{"formula": "near-interface oxygen vacancy at SiO2/4H-SiC(11-20)", "case": "3.0 Å into the amorphous SiO2 from interface 2, at a site bonded to 2 Si", "xc": "DFT (r2SCAN)", "remark": "one site in one model; one charge is only metastable; the same calculation in HSE06 missed its lab check", "E(+2/0) − E_V in terms of the 4H-SiC valence band edge [eV]": -0.32, "E(+1/0) − E_V in terms of the 4H-SiC valence band edge [eV]": -0.78}